Simulation summary

Task: estimate the r2SCAN+D3(BJ) result for monoclinic SiBr3 [C2/m] (+3.38% shear deformation between [100] and [010]).
Answer: average nearest-neighbor distance 2.202 Å, shortest Si nearest-neighbour distance 2.200 Å and maximum first-shell Si–neighbour separation r_max 2.326 Å

Q: What does PBE give for Hf3TiO8 [Amm2] (on the lattice of Hf3ZrO8)?
A: The average nearest-neighbor distance is 2.016 Å and the mean distance d_avg of the 4 nearest atoms from the Ti site is 1.974 Å.

Q: What does r2SCAN+D3(BJ) give for monoclinic RuO4 [C2/c] (remark: doubtful)?
A: The average nearest-neighbor distance is 1.688 Å, the shortest O nearest-neighbour distance is 1.688 Å and the maximum first-shell O–neighbour separation r_max is 1.689 Å.

Q: What does PBEsol give for orthorhombic ZnB2CSi [Pmn21] (+2.4% [100] uniaxial strain, lateral dimensions fixed)?
A: The average nearest-neighbor distance is 1.838 Å, the shortest Si nearest-neighbour distance is 2.067 Å and the maximum first-shell Si–neighbour separation r_max is 2.107 Å.

Q: What does PBEsol give for cubic AuPd3 [Pm-3m] (using the AuCu3 cell parameters)?
A: The average nearest-neighbor distance is 2.626 Å and the mean distance d_avg of the 12 nearest atoms from the Pd site is 2.626 Å.

Q: What does PBE give for monoclinic Ni4GeSi3 [Pm] (using the Pt4GeSi3 cell parameters)?
A: The average nearest-neighbor distance is 2.413 Å and the mean distance d_avg of the 10 nearest atoms from the Ni site is 2.719 Å.

Task: estimate the PBEsol result for rhombohedral CdHgSSe [R3m] (ε_biax = -4.5% in the (0001) plane, all other strains zero).
Answer: average nearest-neighbor distance 2.485 Å, shortest Hg nearest-neighbour distance 2.492 Å and maximum first-shell Hg–neighbour separation r_max 2.573 Å

Task: estimate the PBE result for CoNi3Si8 [C2/m] (+1.2% shear strain between [010] and [100]).
Answer: average nearest-neighbor distance 2.323 Å, shortest Ni nearest-neighbour distance 2.326 Å and maximum first-shell Ni–neighbour separation r_max 2.367 Å

Q: What does PBEsol give for a two-dimensional (2D) nanosheet of In2SbI?
A: The average nearest-neighbor distance is 2.953 Å, the vertical distance between the top and bottom atoms is 5.827 Å, the unit-cell parameter a is 4.560 Å and the mean distance d_avg of the 4 nearest atoms from the I site is 3.391 Å.

Q: What does PBEsol give for Mg14AlGa [Amm2] (+4.5% shear strain between [100] and [001])?
A: The average nearest-neighbor distance is 3.024 Å, the shortest Ga nearest-neighbour distance is 2.981 Å and the maximum first-shell Ga–neighbour separation r_max is 3.176 Å.

Q: What does r²SCAN give for AgCu4 [C2/m] (+2% biaxial strain in the (100) plane, other dimensions held)?
A: The average nearest-neighbor distance is 2.553 Å, the shortest Ag nearest-neighbour distance is 2.668 Å and the maximum first-shell Ag–neighbour separation r_max is 2.735 Å.

Task: estimate the PBE result for LaAlO3 [P3m1] (on the lattice of LaScO3).
Answer: average nearest-neighbor distance 2.079 Å and mean distance d_avg of the 4 nearest atoms from the Al site 2.047 Å

Task: estimate the PBEsol result for Sc3GaO6 [R3] (on the lattice of In3GaO6).
Answer: average nearest-neighbor distance 2.057 Å and mean distance d_avg of the 6 nearest atoms from the Sc site 2.165 Å

Task: estimate the PBEsol result for hexagonal MoCo [P-6m2] (using the MoRu cell parameters).
Answer: average nearest-neighbor distance 2.709 Å and mean distance d_avg of the 12 nearest atoms from the Co site 2.724 Å

Q: What does rev-vdW-DF2 give for FePdAsCl [Pmm2] (on the lattice of FeNiAsCl)?
A: The average nearest-neighbor distance is 2.433 Å and the mean distance d_avg of the 8 nearest atoms from the Pd site is 2.522 Å.

Task: estimate the PBE result for a sheet of TaNb2S6 (on the lattice of TaNb2Se6).
Answer: average nearest-neighbor distance 2.473 Å, vertical distance between the top and bottom atoms 3.135 Å and mean distance d_avg of the 3 nearest atoms from the S site 2.510 Å

Q: What does PBEsol give for CoS2 [Pa-3] (spins ferromagnetic) (remark: doubtful)?
A: The average nearest-neighbor distance is 2.206 Å.

Task: estimate the r²SCAN result for monoclinic PtPdNi2Ge4 [Pm] (ε_biax = +2% in the (001) plane, all other strains zero).
Answer: average nearest-neighbor distance 2.443 Å, shortest Pt nearest-neighbour distance 2.429 Å and maximum first-shell Pt–neighbour separation r_max 2.962 Å

Task: estimate the PBE+D3(BJ) result for HfZrTi2S8 [P3m1] (+4.5% biaxial strain in the (0001) plane, other dimensions held).
Answer: average nearest-neighbor distance 2.521 Å, shortest S nearest-neighbour distance 2.482 Å and maximum first-shell S–neighbour separation r_max 2.563 Å

Task: estimate the r²SCAN result for orthorhombic Fe3NiB2 [Cmcm] (ε_biax = +2% in the (001) plane, all other strains zero).
Answer: average nearest-neighbor distance 2.158 Å, shortest Fe nearest-neighbour distance 2.198 Å and maximum first-shell Fe–neighbour separation r_max 2.783 Å

Q: What does PBE give for trigonal ScInN2 [P3m1] (ε_biax = +3.6% in the (0001) plane, all other strains zero)?
A: The average nearest-neighbor distance is 2.175 Å, the shortest Sc nearest-neighbour distance is 2.136 Å and the maximum first-shell Sc–neighbour separation r_max is 2.192 Å.

Q: What does r²SCAN give for monoclinic Sn2VSiGe4 [Pm] (using the Sn2PbSiGe4 cell parameters)?
A: The average nearest-neighbor distance is 2.554 Å and the mean distance d_avg of the 4 nearest atoms from the V site is 2.516 Å.

Q: What does PBEsol give for rhombohedral HfVO4 [R-3m]?
A: The average nearest-neighbor distance is 2.067 Å, the unit-cell parameter a is 3.480 Å, the c is 16.71 Å and the mean distance d_avg of the 8 nearest atoms from the V site is 2.075 Å.

Q: What does PBEsol give for cubic Ag2WO4 [Fd-3m] (using the Na2WO4 cell parameters)?
A: The average nearest-neighbor distance is 1.965 Å and the mean distance d_avg of the 6 nearest atoms from the Ag site is 2.389 Å.